Calculated properties

HSE06 gives the (001) surface plane of Ge2Si (P21, no. 4) (11.7 Å film, hydrogen-capped) a distance between the film's outermost nuclei other than H of 10.76 Å and a shortest distance between two atoms other than H of 2.370 Å.
LDA gives the (010) surface plane of Ag2HgSnS3Te (Cm, no. 8) (16.3 Å film) an electron affinity of 5.47 eV.
r2SCAN predicts that Ga on the Ti site (Ga(Ti)) in Ti2C (dititanium carbide) (I41/amd, no. 141) (1 in 16) has a density of states within about 0.4 eV of the Fermi level of 0.528 states/eV per atom.
PBEsol predicts that LaLuO3 (lanthanum lutetium oxide) (P-6m2, no. 187) has a lattice constant a of 6.065 Å, a lattice constant c of 3.086 Å, a density of 6.113 g/cm³, a mean distance to the nearest neighbour of 2.288 Å and a mean distance from Lu to its 6 nearest neighbours of 2.257 Å.
r2SCAN gives neutral vanadium on the Mg site in MgVF6 (R-3, no. 148) (32-atom cell) (remark: doubtful: the run may have ended in a false, metastable or unconverged electronic or spin state) a density of states within about 0.4 eV of the Fermi level of 0.290 states/eV per atom.
r2SCAN gives the (010) surface plane of Sr2SnO2S2 (C2/m, no. 12) (5.7 Å film) an electron affinity of 2.05 eV.
PBEsol predicts that a neutral Ba vacancy (V(Ba)) (11-fold site) in Ba8IrO2 (P-1, no. 2) (33-atom cell, from the pure elements) has a defect formation energy of 1.61 eV.
PBEsol predicts that neutral Ca on the Zr site (Ca(Zr)) in CaY2ZrAs4 (P2/m, no. 10) (32-atom cell) has a density of states within about 0.4 eV of the Fermi level of 0.283 states/eV per atom.